DFT results

r2SCAN+D3(BJ) predicts that Zn substituting for Ge in Hf2Ti2GeSi7 (space group C2) (1 in 4) has a density of states N(E) averaged over approximately EF ± 0.4 eV of 0.344 states/eV per atom.
r2SCAN gives a Fr₂Na₃Br₅(010) slab (space group C2/m) (film 9.3 angstroms in thickness) an EA of 1.73 eV.
HSE06 predicts that TaMo₆ (space group R-3) has a density of states N(E) averaged over approximately EF ± 0.2 eV of 0.398 states/eV per atom.
PBEsol+D3(BJ) gives the point defect Cuᵢ⁰ in RbMg₄Sb₃ (space group P4/mmm) (32-atom supercell, elemental reference states) a defect formation energy of 1.18 eV.
WC gives YZrN2 (space group P4/mmm) (remark: doubtful: it includes the strain energy of another functional's geometry) a ΔHf of -2.11 eV/atom.
r2SCAN predicts that a TiNbAl₆(010) slab (space group C2/m) (film 5.7 angstroms in thickness) has a mean nearest-neighbor separation of 2.684 Å, a separation of the film's two opposite outermost atomic planes of 3.881 Å and a minimum nearest-neighbour distance of 2.655 Å.
r2SCAN+D3(BJ)-ATM gives a Sc₅GeS₅(100) slab (space group C2/m) (film 11.0 angstroms in thickness) a work function Φ of 3.61 eV.
PBEsol gives a neutral Au-on-Mg antisite in Mg2Pd9Au (space group P4/mmm) (24-atom cell) a density of states N(E) averaged over approximately EF ± 0.4 eV of 0.918 states/eV per atom.